Calculated properties

1T-hafnium disulphide, Bi-on-S substitution
functional: DD-RSH-CAM
remark: a charge may not be stable; this method missed its lab check on levels
zero phonon line (hole capture at charge -1): 1.47 eV
relaxation energy (hole capture at charge -1): 0.39 eV
mean phonon energy (hole capture at charge -1): 23 meV
lower bound on the Huang Rhys factor (hole capture at charge -1): 16.7
classical barrier to nonradiative capture (hole capture at charge -1): 0.76 eV
emission peak if radiative (hole capture at charge -1): 1.08 eV

Zn4SeS3 (space group P-43m), Bi on Se's site, an ordered alloy
functional: HSE06
remark: not checked against measurements
zero phonon line (hole capture at charge -1): 1.53 eV
relaxation energy (hole capture at charge -1): 0.45 eV
mean phonon energy (hole capture at charge -1): 27 meV
lower bound on the Huang Rhys factor (hole capture at charge -1): 16.5
classical barrier to nonradiative capture (hole capture at charge -1): 0.64 eV
emission peak if radiative (hole capture at charge -1): 1.07 eV

B-Nb2O5 (space group C2/c), vanadium (V, which isn't a vacancy) on Nb's site
functional: r2SCAN with HSE06 band edges
remark: this method missed its lab check on levels
zero phonon line (hole capture at charge -1): 2.91 eV
relaxation energy (hole capture at charge -1): 0.79 eV
mean phonon energy (hole capture at charge -1): 82 meV
lower bound on the Huang Rhys factor (hole capture at charge -1): 9.6
classical barrier to nonradiative capture (hole capture at charge -1): 1.42 eV
emission width at 300 K (hole capture at charge -1): 0.63 eV

HfZrO4 (space group Cmmm), Cr on Zr's site
functional: r2SCAN with HSE06 band edges
remark: this method missed its lab check on levels
zero phonon line (electron capture at charge 0): 3.64 eV
relaxation energy (electron capture at charge 0): 0.91 eV
mean phonon energy (electron capture at charge 0): 77 meV
lower bound on the Huang Rhys factor (electron capture at charge 0): 11.8
classical barrier to nonradiative capture (electron capture at charge 0): 2.07 eV
emission width at 300 K (electron capture at charge 0): 0.65 eV

ordered Ga0.75Al0.25P (space group P-43m, no. 215), vanadium-on-Al substitution, an ordered alloy
functional: HSE06
remark: this method missed its lab check on levels
zero phonon line (hole capture at charge -1): 1.73 eV
relaxation energy (hole capture at charge -1): 0.19 eV
mean phonon energy (hole capture at charge -1): 31 meV
lower bound on the Huang Rhys factor (hole capture at charge -1): 6.0
classical barrier to nonradiative capture (hole capture at charge -1): 3.18 eV
emission peak if radiative (hole capture at charge -1): 1.54 eV

wurtzite BeO (space group P63mc), Nb on Be's site
functional: DD-RSH-CAM
zero phonon line (electron capture at charge +2): 6.75 eV
relaxation energy (electron capture at charge +2): 1.27 eV
mean phonon energy (electron capture at charge +2): 108 meV
lower bound on the Huang Rhys factor (electron capture at charge +2): 11.7
classical barrier to nonradiative capture (electron capture at charge +2): 5.91 eV
emission peak if radiative (electron capture at charge +2): 5.48 eV

ordered Ga0.25Al0.75P (space group P-43m, no. 215), C interstitial, an ordered alloy
functional: DD-RSH-CAM
remark: a lower state may be missing; this method missed its lab check on levels
zero phonon line (electron capture at charge +1): 1.56 eV
relaxation energy (electron capture at charge +1): 0.39 eV
mean phonon energy (electron capture at charge +1): 62 meV
lower bound on the Huang Rhys factor (electron capture at charge +1): 6.3
classical barrier to nonradiative capture (electron capture at charge +1): 0.86 eV
emission peak if radiative (electron capture at charge +1): 1.17 eV

Zn2SnO4 (space group P4122), K on Zn's site, on the 4c site with 4 O neighbours at a mean 1.99 Å
functional: r2SCAN with HSE06 band edges + a polaron self-interaction correction
remark: this method missed its lab check on levels
zero phonon line (electron capture at charge 0): 2.21 eV
relaxation energy (electron capture at charge 0): 0.71 eV
mean phonon energy (electron capture at charge 0): 67 meV
lower bound on the Huang Rhys factor (electron capture at charge 0): 10.6
classical barrier to nonradiative capture (electron capture at charge 0): 0.79 eV
emission width at 300 K (electron capture at charge 0): 0.55 eV